Computed values

At the r2SCAN+rVV10 level, initially adsorbate-free anatase TiO2(101) with 2.6 × 10¹⁴ O atoms/cm² replaced, 2 Br for each O (surface area of 1.16 nm² per cell) shows a shift of the vacuum level from the unmodified surface (against the potential deep in the slab) of 0.88 eV. According to HSE06//r2SCAN+rVV10, a rearranged form of hydroxylated hexagonal La2O3(0001), with OH, after replacing 7.5 OH per nm² by Cl (1.20 nm² cell) (remark: a rebuilt layer, which a real surface needn't reach) has a shift of the vacuum level from the unmodified surface (against the potential deep in the slab) of 3.16 eV. According to HSE06//r2SCAN+rVV10, rearranged, initially bare β-Si3N4(0001) with 1.3 N/nm² each replaced by 3 Cl (surface area of 1.50 nm² per cell) (remark: a rebuilt layer, which a real surface needn't reach) has a shift of the vacuum level from the unmodified surface (against the potential deep in the slab) of 0.32 eV. According to RPBE//r2SCAN+rVV10, initially bare amorphous HfO2, after adsorbing 7.5 HF per nm² (1.20 nm² cell) (remark: a rebuilt layer, which a real surface needn't reach; one patch of a glass that a learned potential made) has a shift of the vacuum level from the unmodified surface (against the potential deep in the slab) of 0.40 eV. At the RPBE//r2SCAN+rVV10 level, initially clean, siloxane-terminated α-quartz SiO2(0001) with 7.0 O/nm² replaced by F (2 F per O) (surface area of 1.44 nm² per cell) (remark: a rebuilt layer, which a real surface needn't reach) shows a shift of the vacuum level from the unmodified surface (against the potential deep in the slab) of 0.62 eV. According to HSE06//r2SCAN+rVV10, hydroxylated β-Ga2O3(010) (5.8 terminal and 5.8 bridging OH/nm²) after adsorption of 1.5 HCl/nm² (surface area of 1.37 nm² per cell) has a shift of the vacuum level from the unmodified surface (against the potential deep in the slab) of 0.14 eV. According to rev-vdW-DF2//r2SCAN+rVV10, initially bare AlN(10-10), after adsorbing 2.2 H per nm² (0.93 nm² cell) has a shift of the vacuum level from the unmodified surface (against the potential deep in the slab) of 0.20 eV. According to rev-vdW-DF2//r2SCAN+rVV10, HF-adsorbed Ge(100) (θ = 3.1 HF/nm², clean starting surface: p(2×2), buckled dimers) (surface area of 1.28 nm² per cell) (remark: r2SCAN+rVV10 missed its lab check on level shifts) has a shift of the vacuum level from the unmodified surface (against the potential deep in the slab) of 1.07 eV. According to HSE06//r2SCAN+rVV10, initially bare diamond(100), with symmetric dimers (2×1), after adsorbing 4.0 O per nm² (1.01 nm² cell) (remark: a rebuilt layer, which a real surface needn't reach; r2SCAN+rVV10 missed its lab check on level shifts; r2SCAN+rVV10's magnetism here may be an artefact) has a shift of the vacuum level from the unmodified surface (against the potential deep in the slab) of 1.06 eV. According to rev-vdW-DF2//r2SCAN+rVV10, fluorinated α-Al2O3(0001) (15.3 bridging F/nm²) after adsorption of 1.5 HF/nm² (surface area of 1.37 nm² per cell) (remark: a rebuilt layer, which a real surface needn't reach) has a shift of the vacuum level from the unmodified surface (against the potential deep in the slab) of -0.69 eV. At the HSE06//r2SCAN+rVV10 level, initially clean bixbyite In2O3(111) after adsorption of 10.1 HF/nm² (surface area of 1.78 nm² per cell) (remark: a rebuilt layer, which a real surface needn't reach) shows a shift of the vacuum level from the unmodified surface (against the potential deep in the slab) of 0.63 eV. According to HSE06//r2SCAN+rVV10, initially bare wurtzite ZnO(10-10) with 1.5 O/nm² each replaced by 2 F (surface area of 1.34 nm² per cell) has a shift of the vacuum level from the unmodified surface (against the potential deep in the slab) of 0.46 eV. At the HSE06//r2SCAN+rVV10 level, 1L-MoS2 after S → O exchange of 5.7 S per nm² (surface area of 1.40 nm² per cell) shows a shift of the vacuum level from the unmodified surface (against the potential deep in the slab) of 0.72 eV. At the RPBE//r2SCAN+rVV10 level, Cl-covered InP(110) at a coverage of 8.2 Cl atoms/nm², starting from the clean surface (surface area of 1.47 nm² per cell) (remark: a rebuilt layer, which a real surface needn't reach; r2SCAN+rVV10 missed its lab check on level shifts) shows a shift of the vacuum level from the unmodified surface (against the potential deep in the slab) of 1.57 eV. At the r2SCAN+rVV10 level, Si0.5Ge0.5(100)-(2×1) with one H per dimer atom, after I substitution of 6.5 H per nm² (surface area of 1.23 nm² per cell) (remark: one random arrangement of the alloy; this method missed its lab check on level shifts) shows a shift of the vacuum level from the unmodified surface (against the potential deep in the slab) of 0.72 eV. According to RPBE//r2SCAN+rVV10, initially bare MgO(100), after replacing 5.7 O per nm² by 2 F each (1.41 nm² cell) (remark: a rebuilt layer, which a real surface needn't reach) has a shift of the vacuum level from the unmodified surface (against the potential deep in the slab) of -0.19 eV.